Formula & Space group & System & Method & Remark & Result \\
\hline
VSSe & - & nanosheet, two layers, turned 180°, Se over Se & revPBE & - & density of states within about 0.2 eV of the Fermi level 0.491 states/eV per atom; spin polarisation near the Fermi level -2.18 %; largest spin moment on one atom 0.789 μB \\
HfZrS2SeTe & Cm & 1 + 1 superlattice & r2SCAN & doubtful: it includes the strain energy of another functional's geometry & formation energy -1.5 eV/atom \\
Nb$_5$TaC$_3$N$_3$ & #157 & 1 + 1 superlattice & SevenNet-0 (machine-learned potential) & - & volume 11 Å³/atom \\
NaLiTaNbO6 & R3 & 1 + 1 superlattice & MACE-MPA-0 (machine-learned potential) & - & shear modulus (Hill average) 56.50 GPa; Young's modulus (Hill average) 142.2 GPa; elastic constant C11 182.2 GPa; elastic constant C12 49.28 GPa; elastic constant C13 56.76 GPa; elastic constant C33 195.1 GPa \\